We ran r2SCAN+rVV10 on trigonal Ni₈NbTe₂ [No. 147] and found that its mass per unit volume is 7.93 g/cc, its formation energy ΔEcp relative to the most competing phases is 205 meV atom⁻¹, its E_coh is 4.62 eV atom⁻¹ and its electronic DOS g(EF) is 0.84 per eV per atom.